DFT results

With HSE, we obtain for a Zn_Ga center in ScIrGa [Pnma] (1-in-8 replacement) a substitution energy of 0.81 eV.
With BEEF-vdW, we obtain for Mn₈N [Fm-3m] (remark: doubtful) a density of states N(E) averaged over approximately E_F ± 0.2 eV of 0.808 states/eV per atom, a spin polarisation near the Fermi level of -31.98 % and a maximum atom-resolved spin moment of 2.351 μ_B.
Calculations on a (001) slab of SrPtH₄ [Immm] (7.0 Å thick film) with HSE yield a computed minimum direct energy gap of 3.064 eV.
Calculations on Sc₂NiGa [P4/mmm] with HSE (remark: doubtful: it includes the strain energy of another functional's geometry) yield a ΔE_f of -0.59 eV per atom.